Computed values

Q: What does B2GP-PLYP-D3(BJ)//ωB97X-D3(BJ) give for the gas-phase dissociative electron attachment e⁻ + SiOBr2 → SiOBr + Br⁻ (remark: not checked against measurements)?
A: The thermochemical threshold at 0 K is 0.27 eV.

Task: estimate the ωB97M-V//ωB97X-D3(BJ) result for the polar dissociation of an isolated C$_6$F$_{14}$ molecule by electron impact to isomerized CF$_3$CFCF$_2$CF$_2$CF$_2$CF$_3$⁺ and F⁻ (parent molecule: perfluorohexane) (remark: not checked against measurements).
Answer: thermochemical threshold at 0 K 10.88 eV